Calculated properties

Q: What does DFT-r2SCAN give for the neutral O interstitial (O$_{\mathrm{i}}$) in triclinic AuSn$_{3}$Sb (space group P1) (30-atom host supercell)?
A: The density of states within about 0.4 eV of the Fermi level is 0.406 states/eV per atom.

Q: What does HSEsol give for tetragonal ordered Zr$_{0.25}$Ti$_{0.75}$N (space group I4/mmm)?
A: The density of states within about 0.4 eV of the Fermi level is 0.332 states/eV per atom.

Task: estimate the HSE03 result for a Tl-on-In substitution (Tl$_{\mathrm{In}}$) (site 3 of 3) in monoclinic Sr$_{2}$AuIn$_{3}$ (space group Cm) (1 out of 12).
Answer: density of states within about 0.4 eV of the Fermi level 0.420 states/eV per atom

Q: What does DFT (LDA) give for a S-on-N substitution (S$_{\mathrm{N}}$) in trigonal V$_{4}$CP$_{2}$N (space group P-3m1) (1 out of 4)?
A: The density of states within about 0.4 eV of the Fermi level is 0.593 states/eV per atom.

Q: What does AM05 give for trigonal SrMgIrO$_{6}$ (space group P312)?
A: The density of states within about 0.4 eV of the Fermi level is 0.548 states/eV per atom.

Q: What does PBEsol+D3(BJ) give for an In-on-Si substitution (In$_{\mathrm{Si}}$) (next to 3 C) in monoclinic Ge$_{2}$SiC (space group Pm) (1 out of 6)?
A: The density of states within about 0.4 eV of the Fermi level is 0.097 states/eV per atom.

Q: What does DFT-PBEsol give for W substituting for Sc in NiAs-type ScTe (space group P63/mmc) (12.5% W)?
A: The density of states within about 0.4 eV of the Fermi level is 0.673 states/eV per atom.

Q: What does DFT-PBEsol give for neutral antisite In on the Pt sublattice (In$_{\mathrm{Pt}}$) in trigonal Mg$_{3}$RhPt$_{2}$In$_{3}$ (space group P31m) (54-atom host supercell)?
A: The density of states within about 0.4 eV of the Fermi level is 0.402 states/eV per atom.